Computed values

| formula | space group | case | functional | substitutional energy [eV] |
|---|---|---|---|---|
| TiNiSi-type LaPdSn | - | Ba-on-La substitution (BaLa), 1 of 8 replaced | r2SCAN | 0.97 |
| Mg3Y3CuZnAl | P-6 | Sc-on-Y substitution (ScY), 1 of 9 replaced | PET-MAD-S 1.6 (machine-learned potential) | 0.30 |
| La4Ge2As | I-42d | Sb-on-As substitution (SbAs), 1 of 4 replaced | SevenNet-l3i5 (machine-learned potential) | 0.55 |
| Cd2Hg2SeTe3 | P-4m2 | Ag-on-Hg substitution (AgHg), 1 of 8 replaced | r2SCAN | 0.54 |